Computed values

1. Ir(111) (clean surface), ordered monolayer of the phosphonic acid C2H7O3P (R-PO(OH)2 → RPO3H* + ½ H2, R = ethyl), 5.24 molecules per nm², 1 per cell: optB88-vdW on rev-vdW-DF2 geometries (remark: this kind of calculation missed its lab check; such changes were mostly too negative; noisy by about 0.05 eV) work function change upon coating -2.76 eV
2. Ni(111) (clean surface), ordered monolayer of the alcohol C4H10O (R-OH → RO* + ½ H2, R = butyl), 4.81 molecules per nm², 1 per cell: BEEF-vdW on rev-vdW-DF2 geometries (remark: this kind of calculation missed its lab check; such changes were mostly too negative) work function change upon coating -2.05 eV
3. Al(111) (clean surface), ordered monolayer of the thiol C6H5F9S (R-SH → RS* + ½ H2, R = 1H,1H,2H,2H-perfluorohexyl), 3.63 molecules per nm², 1 per cell: BEEF-vdW on rev-vdW-DF2 geometries (remark: this kind of calculation missed its lab check; such changes were mostly too negative; a thicker slab binds a little more weakly) work function change upon coating 0.90 eV
4. clean α-Al₂O₃(11̄02) surface, ordered monolayer of the thiol C18H38S (R-SH → RS* + H*, R = octadecyl, H* on a surface anion), 2.74 molecules per nm², 2 per cell: rev-vdW-DF2 (remark: this kind of calculation missed its lab check; such changes were mostly too negative) ΔΦ (vacuum level shift, no band bending) 0.13 eV
5. bare wurtzite ZnO(10-10), ordered monolayer of the sulfonic acid C4H10O3S (R-SO3H → RSO3* + H*, R = butyl, H* on a surface anion), 2.98 molecules per nm², 1 per cell: BEEF-vdW on rev-vdW-DF2 geometries (remark: this kind of calculation missed its lab check; such changes were mostly too negative) ΔΦ (vacuum level shift, no band bending) 0.37 eV
6. uncoated rutile-phase SnO₂(110), ordered monolayer of the thiol C6H6S (R-SH → RS* + H*, R = phenyl, H* on a surface anion), 4.66 molecules per nm², 2 per cell: rev-vdW-DF2 (remark: this kind of calculation missed its lab check; sensitive to the slab's thickness; such changes were mostly too negative; may be far off, as the layer closes the slab's gap) ΔΦ (vacuum level shift, no band bending) -2.30 eV
7. bare tetragonal SrTiO3(001), TiO2-ended, ordered monolayer of the carboxylic acid C9H18O2 (R-COOH → RCOO* + H*, R = octyl, H* on a surface anion), 3.3 molecules per nm², 1 per cell: optB88-vdW on rev-vdW-DF2 geometries (remark: this kind of calculation missed its lab check; such changes were mostly too negative) ΔΦ (vacuum level shift, no band bending) -0.95 eV
8. bare monoclinic HfO2(001), ordered monolayer of the thiol C6H5F9S (R-SH → RS* + H*, R = 1H,1H,2H,2H-perfluorohexyl, H* on a surface anion), 1.9 molecules per nm², 1 per cell: optB88-vdW on rev-vdW-DF2 geometries (remark: this kind of calculation missed its lab check; such changes were mostly too negative; the surface may rebuild to a lower form; includes a rearrangement of the surface) ΔΦ (vacuum level shift, no band bending) -0.14 eV
9. bare Ag(111), ordered monolayer of the amine C10H6F17N (R-NH2 → RNH2*, R = 1H,1H,2H,2H-perfluorodecyl), 2.32 molecules per nm², 1 per cell: rev-vdW-DF2 (remark: this kind of calculation missed its lab check; such changes were mostly too negative) work function change upon coating -0.94 eV
10. Pd(111) (clean surface), ordered monolayer of the carboxylic acid C11H5F17O2 (R-COOH → RCOO* + ½ H2, R = 1H,1H,2H,2H-perfluorodecyl), 3.81 molecules per nm², 1 per cell: rev-vdW-DF2 (remark: this kind of calculation missed its lab check; r2SCAN+rVV10's magnetism here may be an artefact; such changes were mostly too negative) work function change upon coating 0.80 eV
11. Pt(111) (clean surface), ordered monolayer of the carboxylic acid C7HF5O2 (R-COOH → RCOO* + ½ H2, R = pentafluorophenyl), 3 molecules per nm², 1 per cell: BEEF-vdW on rev-vdW-DF2 geometries (remark: this kind of calculation missed its lab check; such changes were mostly too negative) work function change upon coating -0.26 eV
12. Cu(110) (clean surface), ordered monolayer of the thiol C18H38S (R-SH → RS* + ½ H2, R = octadecyl), 5.58 molecules per nm², 1 per cell: r2SCAN+rVV10 on rev-vdW-DF2 geometries (remark: this kind of calculation missed its lab check; without the metal adatoms that real thiolates bind; such changes were mostly too negative; a thicker slab binds a little more weakly) work function change upon coating -0.94 eV